Calculated properties

(001) LaRu2Si2 surface [#139] by DFT (r2SCAN) -> surface energy 1.36 J/m²
MoB2P4 [R3m], (0001) surface by DFT (r2SCAN) (remark: may be polar) -> surface energy 1.90 J/m²
CaPdSb [F-43m], (100) surface by DFT (r2SCAN) -> surface energy 0.76 J/m²
(113) TaNbMo surface [#42] by DFT (r2SCAN) -> surface energy 2.64 J/m²
(100) LiLu2Pt surface [#225] by DFT (r2SCAN) -> surface energy 1.23 J/m²
SrPd3O4 [Pm-3n], (221) surface by r2SCAN+rVV10 -> surface energy 1.81 J/m²
(10-14) KZrS2 surface [#166] by DFT (PBE) -> surface energy 0.25 J/m²
(10-10) Cs2Pt surface [#194] by DFT (PBE) (remark: perhaps lowered by a distortion) -> surface energy 0.12 J/m²
(001) AcMg2PdSi surface [#139] by DFT (r2SCAN) -> surface energy 0.48 J/m²
Pd4PbGeAs2 [Imm2], (112) surface by r2SCAN+rVV10 -> surface energy 1.05 J/m²
(001) SrMo2N3 surface [#12], alternate slab termination by r2SCAN+rVV10 -> surface energy 1.52 J/m²
(0001) ThIr3 surface [#166] by DFT (PBE) -> surface energy 1.88 J/m²
YCuS2 [Pnma], (001) surface by r2SCAN+rVV10 -> surface energy 0.73 J/m²
KAuTe [P63/mmc], (11-22) surface by r2SCAN+rVV10 -> surface energy 0.40 J/m²
(331) Au2ZrGa surface [#225] by DFT (r2SCAN) -> surface energy 1.04 J/m²
W7Tc8 [Fm-3m], (110) surface, another cut by r2SCAN+rVV10 (remark: perhaps lowered by a distortion) -> surface energy 2.54 J/m²
(001) Ca2Ru3IrSi4 surface [#132], alternate slab termination by DFT (r2SCAN) -> surface energy 1.34 J/m²
(10-10) Ni2Ga2Ge surface [#164], non-spin-polarized by DFT (r2SCAN) -> surface energy 1.13 J/m²
CsRh2Ge2 [I4/mmm], (001) surface by DFT (r2SCAN) -> surface energy 0.33 J/m²
(001) NiTi2Te4 surface [#12] by r2SCAN+rVV10 -> surface energy 0.41 J/m²
BaCa3Au4 [P2/c], (010) surface by DFT (PBE) -> surface energy 0.34 J/m²
Th10Sn7 [P-31m], (10-10) surface by DFT (PBE) -> surface energy 1.10 J/m²
(001) Ba2PdO3 surface [#71] by DFT (r2SCAN) -> surface energy 0.50 J/m²
Hg5In5As6Se4 [C2], (010) surface, another cut by DFT (PBE) -> surface energy 0.57 J/m²
(10-10) WC-type ZrS surface [#187] by DFT (r2SCAN) -> surface energy 1.63 J/m²
(110) CeTa3 surface [#221] by DFT (PBE) (remark: perhaps lowered by a distortion) -> surface energy 1.04 J/m²
(111) PdInCl7 surface [#12] by r2SCAN+rVV10 -> surface energy 0.19 J/m²
(103) BaNi2Ge2 surface [#139], non-spin-polarized by DFT (PBE) -> surface energy 0.64 J/m²
(201) RaNiSi surface [#62], non-spin-polarized by DFT (r2SCAN) -> surface energy 0.64 J/m²
(001) CsNi2Sb2 surface [#139], non-spin-polarized by DFT (r2SCAN) -> surface energy 0.29 J/m²
(11-21) ThAu2 surface [#191] by DFT (PBE) -> surface energy 1.21 J/m²
Ba3Rh7B6 [F222], (111) surface by DFT (r2SCAN) -> surface energy 1.07 J/m²